DFT results

r²SCAN run on Al₂Sr₂C₂O [R3̄m], (011̄5) surface finished: surface formation energy = 0.83 J/m²
r²SCAN run on Cu3As [I-43d], (110) surface finished: vacuum work function = 4.53 eV
r2SCAN+rVV10 run on Li₂TeO₄ [P2₁/c] finished: net spin moment = 0.00 μB per atom
r²SCAN run on Ir6InSn2B3 [P-62m] finished: mean atomic volume = 15.0 Å³ per atom
r²SCAN run on In₂V₁₃ [P4/mmm] finished: shear modulus of elasticity = 46 GPa, tensile modulus = 121 GPa
r²SCAN run on Rh₂Te₃O₉ [Pnma], (100) surface finished: adsorption energy (E_ads) of H₂O = -1.64 eV
r²SCAN run on TaSbO5 [P21/c] finished: B_0 = 143 GPa
r2SCAN+U run on Cu₃₁YCa₁₅SrO₆₄ [P1] finished: mean atomic volume = 11.1 Å³ per atom
r²SCAN run on Ba₃RaO₄ [Pm3̄m] finished: net spin moment = 0.00 μB per atom
r²SCAN run on ScGaN2 [Pna21] finished: ΔE_f = -1.23 eV atom⁻¹
PBEsol run on Rh₄CsGe₂As [P4/nmm] finished: calculated density = 7.79 g cm⁻³, formation energy ΔE_cp relative to the most competing phases = 75 meV/atom, DOS at the Fermi level = 0.37 per eV per atom
r²SCAN run on Hf5TiC6 [C2/m] finished: ΔE_f = -1.04 eV atom⁻¹
r²SCAN run on TaN [P-62m] finished: calculated bandgap energy = 0.00 eV; vs experiment: band gap 0 eV (ε, hexagonal, a metal, no gap)
r²SCAN run on ScLuAs₂ [R3̄m] finished: ΔE_f = -1.64 eV atom⁻¹
r2SCAN+rVV10 run on BiCs₃O₄ [Pnma] finished: calculated density = 5.39 g cm⁻³, formation energy ΔE_cp relative to the most competing phases = 19 meV/atom, cohesive energy = 3.46 eV atom⁻¹
HSE06 run on FeWSi [F4̄3m] finished: calculated E_g^dir = 1.43 eV
r2SCAN+rVV10 run on ScGeTe₃ [P3̄1m] finished: B_0 = 26 GPa
r²SCAN run on Pb₃Zr₆C₄ [P6̄m2] finished: ΔE_f = -0.79 eV atom⁻¹
HSE06 run on TlScSiSeS3 [P21] finished: calculated E_g^dir = 2.96 eV, calculated SOC-corrected band gap = 2.81 eV
r2SCAN+rVV10 run on Ti₃La₂O₉ [C2/m] finished: shear modulus of elasticity = 99 GPa, tensile modulus = 255 GPa
r²SCAN run on Fe₃Ge [Fm3̄m] finished: calculated density = 8.38 g cm⁻³, formation energy ΔE_cp relative to the most competing phases = 65 meV/atom, cohesive energy = 4.48 eV atom⁻¹, DOS at the Fermi level = 0.71 per eV per atom
r²SCAN run on AcLi₃As₂ [P3̄m1], (0001) surface finished: valence band maximum below the vacuum level = 3.42 eV
r²SCAN run on Li5AlTe4 [P21/m] finished: shear modulus of elasticity = 9 GPa, tensile modulus = 24 GPa
r2SCAN+rVV10 run on KLi3Si4O10 [C2/m] finished: B_0 = 56 GPa